Calculated properties

Calculations on the third transition state for cleavage of the Ti–O bond in the TiO₂ cluster model Ti(OH)₃-OTi(OH)₃ by HF₂⁻ in aqueous solution (2 further explicit waters, etchant at 1 mol/L, a path on which the metal first binds the new group; at this point: Ti-O breaks) with ωB97M-V/SMD//B3LYP-D4 yield a Ti-O Wiberg bond order (bond to the leaving group) of 0.09, an intrinsic atomic orbital charge on the central Ti of 1.56 e and an intrinsic atomic orbital charge on the leaving O of -0.73 e.